Relaxed structures from a DFT study of these cases:
- the reaction Hf(Me2amd)2* + F* + H(Me2amd)(g) → Hf(Me2amd)3* + HF(g) (Me2amd = N,N'-dimethylacetamidinate) at a top Hf atom (originally bonded to 6 F) on HfF4(-111)
- the reaction Hf(Me2amd)3* + F* → Hf vacancy + HfF(Me2amd)3(g) (Me2amd = N,N'-dimethylacetamidinate) at a top Hf atom (originally bonded to 6 F) on HfF4(-111)
- the reaction Hf* + 4 F* → Hf vacancy + HfF4(g) at a top Hf atom (originally bonded to 6 F) on HfF4(-111)
- the reaction Hf* + 4 F* + 3 H(Me2amd)(g) → Hf vacancy + HfF(Me2amd)3(g) + 3 HF(g) (Me2amd = N,N'-dimethylacetamidinate) at a top Hf atom (originally bonded to 6 F) on HfF4(-111)
- the etch reaction HfF4(s) + 3 H(Me2amd)(g) → HfF(Me2amd)3(g) + 3 HF(g) (Me2amd = N,N'-dimethylacetamidinate) of bulk HfF4 (C2/c)
- a top Hf atom (originally bonded to 6 F) carrying 2 Me2amd (the surface has 2 F fewer; Me2amd = N,N'-dimethylacetamidinate) on HfF4(-111)
- a top Hf atom (originally bonded to 6 F) carrying 3 Me2amd (the surface has 3 F fewer; Me2amd = N,N'-dimethylacetamidinate) on HfF4(-111)

They can include metastable forms and reference structures, such as a clean host or a free molecule. Learned potentials proposed many of the starting structures, and made any amorphous part.

A slab (C12F153H27Hf39N6), relaxed in r2SCAN+rVV10 with the first 69 atoms held:
237
Lattice="12.5099 0 0 -5.5877 14.193 0 0 0 35" pbc="T T F"
F 2.806 2.562 6
F 9.289 7.303 6.003
F 3.25 12.025 6.001
F 7.399 2.317 6.46
F 1.357 7.042 6.458
F 7.832 11.774 6.458
F 9.179 4.508 6.99
F 3.135 9.234 7.002
F -2.896 13.965 7
Hf 2.873 1.562 7.592
Hf 9.352 6.297 7.591
Hf 3.318 11.026 7.593
F 4.962 1.694 7.654
F -1.068 6.424 7.657
F 5.406 11.157 7.656
F 10.967 2.08 7.878
F 4.935 6.812 7.878
F -1.099 11.543 7.879
F 0.926 1.595 8.066
F 7.404 6.326 8.066
F 1.37 11.058 8.068
Hf 6.797 2.468 8.224
Hf 0.766 7.2 8.225
Hf 7.242 11.93 8.226
F 5.95 4.295 8.403
F -0.084 9.026 8.404
F 6.392 13.757 8.407
F 2.838 3.26 8.813
F 9.318 7.992 8.816
F 3.283 12.723 8.813
F 7.476 0.687 8.967
F 1.449 5.42 8.967
F 7.925 10.15 8.967
F 8.323 3.148 9.326
F 2.291 7.88 9.329
F -3.742 12.61 9.329
F 3.163 0.768 9.55
Hf 11.789 1.54 9.489
F 9.638 5.498 9.549
Hf 5.758 6.271 9.489
Hf -0.275 11.001 9.49
F 3.607 10.232 9.551
F 9.937 0.584 9.859
F 3.909 5.311 9.859
F -2.126 10.045 9.86
F 5.786 2.323 10.029
F 0.604 3.093 10.028
F -0.245 7.053 10.029
F 7.082 7.824 10.027
F 6.231 11.78 10.029
F 1.05 12.554 10.03
F 10.603 3.17 10.136
F 4.571 7.9 10.135
F -1.461 12.632 10.136
F 0.861 0.434 10.394
F 7.336 5.162 10.395
F 1.303 9.893 10.395
Hf 2.266 4.192 10.596
Hf 8.743 8.924 10.597
Hf 2.71 13.655 10.597
F 3.833 2.986 11.087
Hf 9.09 4.203 11.057
F -2.197 7.72 11.088
Hf 3.058 8.934 11.057
F 4.281 12.452 11.087
Hf -2.975 13.665 11.057
F 6.87 0.623 11.476
F 0.838 5.354 11.476
F 7.316 10.086 11.477
F 11.545 1.477 11.605
F 5.505 6.222 11.624
F -0.533 10.913 11.613
F 4.401 0.505 11.696
F -1.628 5.231 11.693
F 4.829 9.959 11.683
F 7.495 3.027 11.785
F 1.443 7.77 11.79
F -4.559 12.469 11.801
Hf 5.534 2.201 12.046
Hf -0.497 6.92 12.045
Hf 5.969 11.642 12.039
F 9.235 0.388 12.229
F 1.704 3.055 12.294
F 3.2 5.145 12.257
F 8.179 7.781 12.29
F -2.843 9.856 12.252
F 2.149 12.499 12.317
F 2.084 0.621 12.641
F 9.869 3.008 12.573
F 8.541 5.348 12.638
F 3.829 7.747 12.577
F -2.171 12.468 12.566
F 2.522 10.029 12.702
F 5.934 13.528 12.84
F 5.461 4.09 12.871
F -0.594 8.808 12.937
Hf 10.639 1.247 13.437
F 3.927 2.239 13.43
F -2.098 6.95 13.412
Hf -1.441 10.729 13.448
F 4.363 11.707 13.405
Hf 4.604 6.035 13.481
F 0.128 1.571 13.814
F 6.308 1.568 13.812
F 0.287 6.315 13.823
F 6.595 6.31 13.833
F 6.633 10.842 13.804
F 0.535 10.991 13.835
Hf 2.055 2.13 14.168
Hf 8.539 6.842 14.153
F -3.421 11.103 14.249
Hf 2.506 11.531 14.198
F 8.722 1.51 14.294
F 2.702 6.32 14.347
F 1.476 4.075 14.521
F 7.972 8.797 14.518
F 1.831 13.478 14.589
F 10.76 2.765 14.904
F 9.3 5.004 14.927
F -1.348 12.25 14.908
F 2.652 0.237 14.983
F 4.732 7.594 14.952
F 10.806 0.125 15.124
F 3.3 9.762 15.111
F 4.735 4.874 15.196
F -1.568 9.651 15.257
Hf 7.223 1.123 15.64
Hf 7.683 10.631 15.577
F 3.444 2.522 15.741
Hf 1.205 5.913 15.659
F -2.624 7.367 15.686
F 3.849 12.105 15.675
F 5.281 0.185 15.763
F -0.622 4.852 15.792
F 6.63 12.263 15.92
F 1.006 2.118 15.999
F 7.535 6.784 15.981
F 1.43 11.451 15.976
F 5.991 2.681 16.103
F -0.11 7.424 16.102
F 5.963 9.623 16.2
F 8.785 0.17 16.489
F 8.578 2.629 16.478
Hf 10.139 3.935 16.467
F 2.688 4.797 16.49
Hf -1.977 13.425 16.491
F 2.553 7.394 16.572
F -3.417 11.972 16.581
Hf 4.143 8.669 16.723
F 8.773 9.485 16.787
Hf 4.394 3.815 17.122
Hf 4.852 13.269 17.093
Hf -1.719 8.545 17.151
F 8.646 4.958 17.319
F 5.349 7.107 17.317
F 0.067 9.601 17.263
F 2.08 0.231 17.433
F 12.168 0.184 17.37
F 11.355 2.555 17.443
F 6.168 4.806 17.391
F -0.698 12.05 17.381
F 2.609 9.808 17.544
F 6.834 0.78 17.63
F 0.871 5.683 17.666
F 5.32 11.628 17.929
Hf 0.779 1.807 18.041
Hf 7.295 6.472 18.024
Hf 1.158 11.243 18.037
F 2.796 12.341 18.039
F 2.59 2.708 18.075
F -1.639 4.905 18.109
F 9.212 7.357 18.065
F 4.318 0.131 18.154
F 5.172 2.524 18.611
F 3.981 4.908 18.62
F 4.634 9.029 18.604
F -2.032 9.778 18.562
F 10.076 0.029 18.712
F -0.811 7.363 18.667
F 6.919 8.08 19.102
F 0.379 3.586 19.189
F 0.688 12.977 19.317
Hf 5.856 0.771 19.472
Hf -0.166 5.562 19.453
F 7.567 5.43 19.571
H -3.863 10.35 19.594
H -4.262 12.069 19.562
F 0.818 0.97 19.727
F 0.947 10.339 19.681
C -4.382 11.138 20.132
N 6.742 10.774 20.266
F 7.377 1.419 20.377
F 1.353 6.118 20.421
H 5.7 13.744 20.606
Hf 5.571 9.014 20.778
N 4.624 11.079 20.816
C 5.835 11.619 20.754
F 4.608 0.69 20.89
F -1.41 5.416 20.87
H 8.834 7.01 20.924
H -3.037 8.649 20.853
H 2.588 11.51 20.929
H 3.621 12.926 20.935
H -3.871 11.272 21.096
N 5.203 6.866 21.225
N 3.52 8.318 21.317
C 3.534 11.898 21.298
C 6.153 12.992 21.253
H 7.222 13.176 21.293
H 5.638 4.805 21.425
C 8.896 7.951 21.472
H 6.998 5.896 21.639
H 1.434 8.213 21.612
H 2.115 9.821 21.595
C 3.993 7.142 21.715
N 7.577 8.458 21.749
C 5.94 5.775 21.836
C 2.298 8.808 21.919
H 5.725 13.129 22.249
H -3.04 7.755 22.382
H 3.468 11.933 22.395
H 3.481 5.213 22.476
C 3.308 6.261 22.713
H 2.24 6.45 22.739
H 5.803 5.744 22.923
C 7.209 8.93 22.915
N 5.932 9.34 22.893
H 2.339 8.802 23.017
H 3.717 6.448 23.71
H 4.236 10.156 23.737
H -3.487 9.533 23.876
C 5.277 9.977 24.004
C 8.094 9.018 24.122
H 5.719 10.95 24.261
H 8.36 8.018 24.47
H 5.28 9.359 24.91
H 7.606 9.548 24.937

A slab (C12F153H27Hf39N6), relaxed in r2SCAN+rVV10 with the first 69 atoms held:
237
Lattice="12.5099 0 0 -5.5877 14.193 0 0 0 35" pbc="T T F"
F 2.806 2.562 6
F 9.289 7.303 6.003
F 3.25 12.025 6.001
F 7.399 2.317 6.46
F 1.357 7.042 6.458
F 7.832 11.774 6.458
F 9.179 4.508 6.99
F 3.135 9.234 7.002
F -2.896 13.965 7
Hf 2.873 1.562 7.592
Hf 9.352 6.297 7.591
Hf 3.318 11.026 7.593
F 4.962 1.694 7.654
F -1.068 6.424 7.657
F 5.406 11.157 7.656
F 10.967 2.08 7.878
F 4.935 6.812 7.878
F -1.099 11.543 7.879
F 0.926 1.595 8.066
F 7.404 6.326 8.066
F 1.37 11.058 8.068
Hf 6.797 2.468 8.224
Hf 0.766 7.2 8.225
Hf 7.242 11.93 8.226
F 5.95 4.295 8.403
F -0.084 9.026 8.404
F 6.392 13.757 8.407
F 2.838 3.26 8.813
F 9.318 7.992 8.816
F 3.283 12.723 8.813
F 7.476 0.687 8.967
F 1.449 5.42 8.967
F 7.925 10.15 8.967
F 8.323 3.148 9.326
F 2.291 7.88 9.329
F -3.742 12.61 9.329
F 3.163 0.768 9.55
Hf 11.789 1.54 9.489
F 9.638 5.498 9.549
Hf 5.758 6.271 9.489
Hf -0.275 11.001 9.49
F 3.607 10.232 9.551
F 9.937 0.584 9.859
F 3.909 5.311 9.859
F -2.126 10.045 9.86
F 5.786 2.323 10.029
F 0.604 3.093 10.028
F -0.245 7.053 10.029
F 7.082 7.824 10.027
F 6.231 11.78 10.029
F 1.05 12.554 10.03
F 10.603 3.17 10.136
F 4.571 7.9 10.135
F -1.461 12.632 10.136
F 0.861 0.434 10.394
F 7.336 5.162 10.395
F 1.303 9.893 10.395
Hf 2.266 4.192 10.596
Hf 8.743 8.924 10.597
Hf 2.71 13.655 10.597
F 3.833 2.986 11.087
Hf 9.09 4.203 11.057
F -2.197 7.72 11.088
Hf 3.058 8.934 11.057
F 4.281 12.452 11.087
Hf -2.975 13.665 11.057
F 6.87 0.623 11.476
F 0.838 5.354 11.476
F 7.316 10.086 11.477
F 11.541 1.474 11.6
F 5.513 6.245 11.633
F -0.55 10.9 11.602
F 4.406 0.51 11.699
F -1.625 5.229 11.698
F 4.832 9.944 11.673
F 7.498 3.026 11.779
F 1.438 7.772 11.787
F -4.548 12.459 11.799
Hf -0.491 6.919 12.048
Hf 5.966 11.629 12.036
Hf 5.541 2.206 12.056
F 9.239 0.384 12.224
F 1.707 3.076 12.306
F 3.207 5.16 12.253
F 8.172 7.771 12.277
F -2.859 9.855 12.251
F 2.131 12.53 12.343
F 2.09 0.637 12.63
F 9.853 2.991 12.583
F 8.545 5.352 12.63
F 3.813 7.758 12.568
F -2.159 12.479 12.563
F 2.492 10.014 12.707
F 5.94 13.515 12.799
F 5.466 4.093 12.854
F -0.598 8.814 12.938
Hf 10.657 1.221 13.445
F 3.938 2.234 13.448
F -2.09 6.953 13.41
Hf -1.465 10.73 13.444
F 4.345 11.651 13.368
Hf 4.609 6.068 13.494
F 0.135 1.595 13.787
F 6.357 1.611 13.84
F 0.295 6.335 13.838
F 6.61 6.292 13.844
F 0.496 11.031 13.799
F 6.633 10.929 13.867
Hf 8.55 6.839 14.139
Hf 2.052 2.153 14.166
F -3.43 11.154 14.221
Hf 2.456 11.525 14.16
F 8.766 1.4 14.338
F 2.702 6.33 14.341
F 8.087 8.83 14.468
F 1.499 4.092 14.557
F 1.723 13.488 14.695
F 10.757 2.754 14.915
F 9.298 5.003 14.904
F 4.73 7.623 14.922
F -1.362 12.264 14.912
F 2.609 0.243 14.976
F 10.885 0.051 15.075
F 3.344 9.854 15.141
F 4.718 4.851 15.172
F -1.603 9.652 15.243
F 3.725 12.334 15.495
Hf 7.737 10.594 15.58
Hf 7.258 1.119 15.676
Hf 1.238 5.97 15.679
F -2.6 7.327 15.697
F 5.209 0.249 15.779
F 3.419 2.525 15.755
F -0.603 4.873 15.806
F 1.409 11.345 15.947
F 0.964 2.098 15.986
F 7.555 6.826 15.962
F 5.995 2.655 16.13
F -0.101 7.451 16.119
F 6.16 9.423 16.155
F 6.577 12.119 16.227
F 8.541 2.681 16.43
Hf 10.143 3.965 16.45
F 2.708 4.841 16.525
F 2.605 7.485 16.534
Hf -2.005 13.448 16.475
F -3.415 11.942 16.564
F 8.998 0.302 16.673
Hf 4.189 8.839 16.796
F -3.706 9.443 16.788
Hf 4.393 3.815 17.108
Hf 4.787 13.035 17.085
Hf -1.738 8.517 17.173
F 6.143 4.841 17.328
F 8.634 4.975 17.311
F 5.364 7.173 17.287
F 0.003 9.617 17.264
F 4.691 10.964 17.306
F 1.974 0.168 17.409
F 11.968 0.194 17.394
F -0.718 12.073 17.362
F 11.298 2.572 17.455
F 6.832 0.662 17.61
F 2.494 9.754 17.649
F 0.896 5.738 17.69
F 2.698 12.396 17.9
Hf 0.71 1.77 18.015
Hf 7.265 6.498 17.993
Hf 1.096 11.224 18.025
F 2.523 2.658 18.064
F -1.642 4.939 18.092
F 9.204 7.339 18.078
F 4.238 0.124 18.183
F 5.171 2.487 18.574
F -2.069 9.749 18.588
F 4 4.833 18.66
F -0.81 7.364 18.694
F 4.5 8.846 18.758
F 4.735 13.374 18.944
F 6.924 8.128 19.067
F 0.342 3.568 19.162
F 0.655 12.964 19.324
H -3.998 10.571 19.364
H -4.491 12.274 19.377
Hf 5.817 0.747 19.462
F 7.461 5.45 19.547
Hf -0.164 5.545 19.456
F 0.748 0.942 19.711
F 0.832 10.394 19.703
C 7.939 11.317 19.91
N 6.564 10.877 20
F 7.392 1.381 20.285
F 1.356 6.004 20.476
H 8.989 7.528 20.557
C 5.667 11.601 20.682
F -1.438 5.42 20.849
Hf 5.617 9.034 20.753
N 4.492 10.989 20.777
F 4.64 0.698 20.936
H -4.09 11.446 20.888
H 6.778 13.43 20.86
H -2.791 9.062 21.008
H 1.857 9.068 21.015
H 3.209 12.632 21.005
N 5.502 6.913 21.389
N 3.679 8.164 21.443
C 9.041 8.27 21.354
H 2.511 11.068 21.407
C 6.026 12.86 21.399
C 3.416 11.663 21.473
N 7.72 8.771 21.634
H 5.159 13.492 21.567
H 7.397 6.121 21.725
H 6.116 4.926 21.802
C 4.25 7.04 21.843
C 2.343 8.54 21.831
C 6.374 5.962 22.048
H 1.725 7.678 22.075
H -3.014 7.776 22.218
H 3.869 5.024 22.408
H 6.446 12.584 22.372
H 3.625 11.849 22.535
H 2.346 9.206 22.703
C 3.64 6.029 22.763
H 2.564 6.138 22.844
C 7.337 9.153 22.829
N 6.047 9.515 22.839
H 6.345 6.07 23.141
H 4.076 6.13 23.761
H -3.27 9.384 23.791
H 4.286 9.956 23.821
C 5.351 9.896 24.039
C 8.205 9.167 24.05
H 5.662 10.879 24.42
H 8.181 8.188 24.538
H 7.856 9.907 24.77
H 5.479 9.17 24.852
